Q: What does r2SCAN + spin-orbit coupling give for n-type carriers in tetragonal indium monotelluride in I4/mcm, #140 (remark: The undoped crystal's own electrons and holes change the coefficient by 10 μV/K or more up to 10¹⁹ per cm³ at 300 K, up to 10²⁰ at 600 K and up to 10²⁰ at 900 K, and the second set's often at heavier doping and lower temperature too. Those values hang on the overlap, and on giving electrons and holes the same relaxation time. r2SCAN can close a real gap. HSE06 gives these bands a gap of 0.15 eV)?
A: The peak thermoelectric power factor per relaxation time at 300 K is 14 ×10¹⁰ W/(m K² s), the peak thermoelectric power factor per relaxation time at 600 K is 40 ×10¹⁰ W/(m K² s) and the peak thermoelectric power factor per relaxation time at 900 K is 65 ×10¹⁰ W/(m K² s).

Task: estimate the HSE06 + spin-orbit coupling result for n-type carriers in HfAg2F6 in P-62m, #189.
Answer: peak thermoelectric power factor per relaxation time at 300 K 3.1 ×10¹⁰ W/(m K² s), peak thermoelectric power factor per relaxation time at 600 K 8.7 ×10¹⁰ W/(m K² s) and peak thermoelectric power factor per relaxation time at 900 K 16 ×10¹⁰ W/(m K² s)

Task: estimate the r2SCAN + spin-orbit coupling result for holes in the valence band of ordered InSb0.5P0.5 in I-42d, #122 (remark: The undoped crystal's own electrons and holes change the coefficient by 10 μV/K or more up to 10¹⁸ per cm³ at 600 K and up to 10¹⁹ at 900 K, and the second set's often at heavier doping and lower temperature too. Those values, of which some even have their sign reversed, hang on the gap, and on giving electrons and holes the same relaxation time. r2SCAN usually makes a gap too narrow. HSE06 gives these bands a gap of 0.69 eV).
Answer: peak τ-scaled power factor σS²/τ at 300 K under the constraint abs(S) ≥ 100 μV K⁻¹ 5.3 ×10¹⁰ W/(m K² s) and peak τ-scaled power factor σS²/τ at 600 K under the constraint abs(S) ≥ 100 μV K⁻¹ 21 ×10¹⁰ W/(m K² s)

Task: estimate the r2SCAN + spin-orbit coupling result for holes in the valence band of Ti2SrO5 in C2, #5.
Answer: peak thermoelectric power factor per relaxation time at 300 K 6.7 ×10¹⁰ W/(m K² s), peak thermoelectric power factor per relaxation time at 600 K 10 ×10¹⁰ W/(m K² s) and peak thermoelectric power factor per relaxation time at 900 K 13 ×10¹⁰ W/(m K² s)

Q: What does r2SCAN + spin-orbit coupling give for n-type carriers in ordered CuIn0.5Ga0.5Se2 in I-42m, #121 (remark: The undoped crystal's own electrons and holes change the coefficient by 10 μV/K or more up to 10¹⁸ per cm³ at 600 K and up to 10¹⁹ at 900 K, and the second set's often at heavier doping and lower temperature too. Those values hang on the gap, and on giving electrons and holes the same relaxation time. r2SCAN usually makes a gap too narrow. HSE06 gives these bands a gap of 0.78 eV)?
A: The peak τ-scaled power factor σS²/τ at 300 K under the constraint abs(S) ≥ 100 μV K⁻¹ is 0.63 ×10¹⁰ W/(m K² s) and the peak τ-scaled power factor σS²/τ at 600 K under the constraint abs(S) ≥ 100 μV K⁻¹ is 2.3 ×10¹⁰ W/(m K² s).

Task: estimate the r2SCAN + spin-orbit coupling result for holes in the valence band of Al2Ga2As2O9 in Pbam, #55.
Answer: peak thermoelectric power factor per relaxation time at 300 K 21 ×10¹⁰ W/(m K² s), peak thermoelectric power factor per relaxation time at 600 K 28 ×10¹⁰ W/(m K² s) and peak thermoelectric power factor per relaxation time at 900 K 28 ×10¹⁰ W/(m K² s)

Q: What does HSE06 + spin-orbit coupling give for n-type carriers in lithium trititanate in P21/m, #11?
A: The peak thermoelectric power factor per relaxation time at 300 K is 9.7 ×10¹⁰ W/(m K² s), the peak thermoelectric power factor per relaxation time at 600 K is 17 ×10¹⁰ W/(m K² s) and the peak thermoelectric power factor per relaxation time at 900 K is 21 ×10¹⁰ W/(m K² s).

Task: estimate the HSE06 + spin-orbit coupling result for holes in the valence band of copper aluminum ditelluride in Pm, #6.
Answer: peak τ-scaled power factor σS²/τ at 300 K under the constraint abs(S) ≥ 100 μV K⁻¹ 3.4 ×10¹⁰ W/(m K² s) and peak τ-scaled power factor σS²/τ at 600 K under the constraint abs(S) ≥ 100 μV K⁻¹ 23 ×10¹⁰ W/(m K² s)

Q: What does r2SCAN + spin-orbit coupling give for holes in the valence band of BiGa4As3 in Amm2, #38 (remark: The undoped crystal's own electrons and holes change the coefficient by 10 μV/K or more up to 10¹⁹ per cm³ at 300 K, up to 10²⁰ at 600 K and up to 10²⁰ at 900 K, and the second set's often at heavier doping and lower temperature too. Those values, of which some even have their sign reversed, hang on the overlap, and on giving electrons and holes the same relaxation time. r2SCAN can close a real gap. HSE06 gives these bands a gap of 0.04 eV)?
A: The peak thermoelectric power factor per relaxation time at 300 K is 5.2 ×10¹⁰ W/(m K² s), the peak thermoelectric power factor per relaxation time at 600 K is 9.9 ×10¹⁰ W/(m K² s) and the peak thermoelectric power factor per relaxation time at 900 K is 16 ×10¹⁰ W/(m K² s).

Task: estimate the HSE06 + spin-orbit coupling result for holes in the valence band of BeMgTe2 in Pmn21, #31.
Answer: peak thermoelectric power factor per relaxation time at 300 K 4.9 ×10¹⁰ W/(m K² s), peak thermoelectric power factor per relaxation time at 600 K 15 ×10¹⁰ W/(m K² s) and peak thermoelectric power factor per relaxation time at 900 K 27 ×10¹⁰ W/(m K² s)

Q: What does r2SCAN + spin-orbit coupling give for n-type carriers in ZnNa2GeO4 in Pc, #7?
A: The peak thermoelectric power factor per relaxation time at 300 K is 2.6 ×10¹⁰ W/(m K² s), the peak thermoelectric power factor per relaxation time at 600 K is 7.1 ×10¹⁰ W/(m K² s) and the peak thermoelectric power factor per relaxation time at 900 K is 13 ×10¹⁰ W/(m K² s).

Task: estimate the HSE06 + spin-orbit coupling result for holes in the valence band of ZnCu2SiSe2S2 in C2, #5.
Answer: peak thermoelectric power factor per relaxation time at 300 K 17 ×10¹⁰ W/(m K² s), peak thermoelectric power factor per relaxation time at 600 K 49 ×10¹⁰ W/(m K² s) and peak thermoelectric power factor per relaxation time at 900 K 75 ×10¹⁰ W/(m K² s)